Computed values

reactant complex of the gas-phase ligand exchange InCl3 + Si(CH3)3(N(CH3)2) → In(N(CH3)2)Cl2 + SiCl(CH3)3, singlet / ωB97M-V//ωB97X-D3(BJ) (remark: not checked against measurements) / enthalpy at 298 K with respect to the infinitely separated reactants -142.3 kJ/mol
the reactant complex of the gas-phase ligand exchange Co(CH2CHCH2)(CO)3 + AlH(CH3)2 → CoH(CO)3 + Al(CH2CHCH2)(CH3)2, singlet / ωB97M-V//ωB97X-D3(BJ) (remark: not checked against measurements) / enthalpy at 298 K with respect to the infinitely separated reactants -35.6 kJ/mol
reactant complex of the gas-phase protolysis Al(CH3CH(CH3)O)(CH3)2 + CH3OH → Al(CH3CH(CH3)O)(CH3O)(CH3) + CH4, singlet / ωB97M-V//ωB97X-D3(BJ) (remark: not checked against measurements) / enthalpy at 298 K with respect to the infinitely separated reactants -83.6 kJ/mol
an intermediate of the gas-phase ligand exchange W(CH3)6 + AlH3 → WH(CH3)5 + AlH2(CH3), singlet, with both the old and the new bonds / PW6B95-D3(BJ)//ωB97X-D3(BJ) (remark: not checked against measurements) / enthalpy at 298 K with respect to the infinitely separated reactants -121.3 kJ/mol
intermediate in the gas-phase ligand metathesis WBr5 + AlH(CH3)2 → WHBr4 + Al(CH3)2Br, doublet, with both the old and the new bonds, off the path / PW6B95-D3(BJ)//ωB97X-D3(BJ) (ωB97X-V for some structures) (remark: not checked against measurements; strong spin-orbit coupling is left out) / enthalpy at 298 K with respect to the infinitely separated reactants -162.3 kJ/mol
reactant complex of the gas-phase oxidative addition Rh(EtCp)(CO) + H2O → RhH(EtCp)(OH)(CO), singlet / PBE0-D3(BJ)//ωB97X-D3(BJ) (remark: not checked against measurements) / enthalpy at 298 K with respect to the infinitely separated reactants -68.5 kJ/mol
reactant complex (RC) for the ligand-exchange reaction Mo(CH2CHCH2)4 + Al(CH3)3 → Mo(CH2CHCH2)3(CH3) + Al(CH2CHCH2)(CH3)2 in the gas phase, singlet / PW6B95-D3(BJ)//ωB97X-D3(BJ) (remark: not checked against measurements) / enthalpy at 298 K with respect to the infinitely separated reactants -35.2 kJ/mol
intermediate of the gas-phase oxidative addition Ru(chd)(CO)2 + PH3 → RuH(PH2)(chd)(CO)2, singlet, with both the old and the new bonds; chd: 1,3-cyclohexadiene / PW6B95-D3(BJ)//ωB97X-D3(BJ) (remark: not checked against measurements) / enthalpy at 298 K with respect to the infinitely separated reactants -61.1 kJ/mol
gas-phase adduct of MoOCl3 with N2H4 preceding protonolysis to MoO(NH2NH)Cl2 and HCl, doublet / ωB97M-V//ωB97X-D3(BJ) (remark: not checked against measurements) / enthalpy at 298 K with respect to the infinitely separated reactants -139.6 kJ/mol
post-reaction complex of the gas-phase protolysis MoCl4F + HF → MoCl3F2 + HCl, doublet / PBE0-D3(BJ)//ωB97X-D3(BJ) (remark: not checked against measurements) / enthalpy at 298 K with respect to the infinitely separated reactants -26.3 kJ/mol
post-reaction complex of the ligand exchange MoH(O)2Cl + AlH3 → MoH2(O)2 + AlH2Cl in the gas phase, singlet / ωB97M-V//ωB97X-D3(BJ) (remark: not checked against measurements) / enthalpy at 298 K with respect to the infinitely separated reactants -184.5 kJ/mol
the reactant complex of the gas-phase ligand exchange WH2F4 + AlH3 → WH3F3 + AlH2F, singlet / r²SCAN-D4//ωB97X-D3(BJ) (remark: not checked against measurements) / enthalpy at 298 K with respect to the infinitely separated reactants -121.7 kJ/mol
reactant complex of the gas-phase abstraction Ru(EtCp)(dmpd) + F → Ru(cyclo[C(CHCH3)CHCHCHCH])(dmpd) + HF, doublet; dmpd: 2,4-dimethylpentadienyl / PBE0-D3(BJ)//ωB97X-D3(BJ) (remark: not checked against measurements) / enthalpy at 298 K with respect to the infinitely separated reactants -229.9 kJ/mol
complex of Ta(CH2)(CH3)2Cl2 with NH3 produced in the gas-phase abstraction reaction between Ta(CH3)3Cl2 and NH2, doublet / r²SCAN-D4//ωB97X-D3(BJ) (remark: not checked against measurements) / enthalpy at 298 K with respect to the infinitely separated reactants -79.9 kJ/mol
post-reaction complex of the ligand exchange ZrCl4 + GeH4 → ZrHCl3 + GeH3Cl in the gas phase, singlet / ωB97M-V//ωB97X-D3(BJ) (remark: not checked against measurements) / enthalpy at 298 K with respect to the infinitely separated reactants 96.3 kJ/mol
reactant complex (RC) for the ligand-exchange reaction Ga(CH3)2F + Al(CH3)3 → Ga(CH3)3 + Al(CH3)2F in the gas phase, singlet / ωB97M-V//ωB97X-D3(BJ) (remark: not checked against measurements) / enthalpy at 298 K with respect to the infinitely separated reactants -50.6 kJ/mol